Calculated properties

When a Si dangling bond (backed by three Si, a model of the Pb1 centre) with added F near the interface of interface between SiO2 and Si(001) in model 2 (1.1 Å into the Si from interface 2) is calculated with DFT-HSE06 (remark: one site in one model; the site was built around H, so may be tight; a lower structure may be missing; not checked against measurements), the passivation reaction energy ΔE_r (products minus reactants, F2 molecules as the atom reservoir, E_F at mid-gap of Si) is -4.61 eV and the HF passivation energy E_pass with 1/2 H2 evolved (E_F = E_v + E_g/2 of Si, exothermic if negative) is -1.71 eV.

We ran DFT-HSE06 on nitrogen on the oxygen site with added fluorine near the interface of a-SiO2 on a-InGaZnO4 (1.3 Å into the amorphous InGaZnO4 from interface 1) (remark: one site in one model; includes a wider rearrangement of the stack; a lower state of another sort isn't counted; an unsure charge correction; its depth differs with its charge; not checked against measurements) and found that its passivation reaction energy at the midgap Fermi level of amorphous InGaZnO4, chemical potential set by F2 molecules (negative if exothermic) is -3.33 eV and its reaction energy for passivating the defect with HF and liberating 1/2 H2, Fermi level at the middle of the amorphous InGaZnO4 band gap (exothermic negative) is -0.43 eV.

We ran DFT-r2SCAN on a Si dangling bond (backed by two Si and one Ge) with added F near the interface of nitrided SiO2 on Si0.75Ge0.25(110) strained to Si (1.0 Å into the Si0.75Ge0.25 from interface 2) (remark: one site in one model; the site was built around H, so may be tight; a lower structure may be missing; not checked against measurements) and found that its passivation energy referenced to molecular F2 (negative = exothermic, E_F at mid-gap of Si0.75Ge0.25) is -4.88 eV and its ΔE_r of passivation by HF releasing 1/2 H2 (ΔE_r < 0 exothermic), E_F = midgap of Si0.75Ge0.25 is -2.06 eV.

We ran HISS on an O vacancy with added F near the interface of amorphous ZrO2 on amorphous Al2O3 (0.1 Å into the amorphous Al2O3 from interface 1) (remark: one site in one model; includes a wider rearrangement of the stack; a lower structure may be missing; not checked against measurements) and found that its passivation reaction energy at the midgap Fermi level of amorphous ZrO2, chemical potential set by F2 molecules (negative if exothermic) is -4.26 eV and its reaction energy for passivating the defect with HF and liberating 1/2 H2, Fermi level at the middle of the amorphous ZrO2 band gap (exothermic negative) is -1.22 eV.

We ran HISS on an O vacancy with added F near the interface of amorphous HfO2 on amorphous SiO2 (5.5 Å into the amorphous HfO2 from interface 1) (remark: one site in one model; a lower structure may be missing; not checked against measurements) and found that its passivation reaction energy at the midgap Fermi level of amorphous HfO2, chemical potential set by F2 molecules (negative if exothermic) is -5.28 eV and its reaction energy for passivating the defect with HF and liberating 1/2 H2, Fermi level at the middle of the amorphous HfO2 band gap (exothermic negative) is -2.24 eV.

We ran HSE06+D3(BJ) on a near-interface V_S–F defect in an a-SiO2/ML MoS2 stack (1.5 Å into the monolayer MoS2 from interface 1) (remark: one site in one model; not checked against measurements) and found that its energy of the passivation reaction with F2 molecules as the atom reservoir, Fermi level at the mid-gap of monolayer MoS2, exothermic < 0 is -3.51 eV and its passivation reaction energy (negative if exothermic) from HF, releasing 1/2 H2 (Fermi level at mid-gap of monolayer MoS2) is -0.61 eV.